Ag2HgSF2 [Cmcm] by DFT-HSE06 → calculated energy band gap 2.20 eV
Tl2SrTa2O7 [I4/mmm] by DFT-HSE06 → calculated energy band gap 3.03 eV